crystal; symmetry; theory; result
Cu2ZnO4; R3m; r2SCAN meta-GGA; "Fermi-level DOS projected onto Cu 3d orbitals (per eV per Cu atom) 0.46; Fermi-level DOS projected onto Zn 3d orbitals (per eV per Zn atom) 0.15; Fermi-level DOS projected onto O 2p orbitals (per eV per O atom) 0.47"
Y12ZrIn3; P4/mmm, tetragonal; r2SCAN meta-GGA; "Fermi-level DOS projected onto Y 4d orbitals (per eV per Y atom) 0.83; Fermi-level DOS projected onto Zr 4d orbitals (per eV per Zr atom) 1.04; Fermi-level DOS projected onto In 5s orbitals (per eV per In atom) 0.012; Fermi-level DOS projected onto In 5p orbitals (per eV per In atom) 0.25"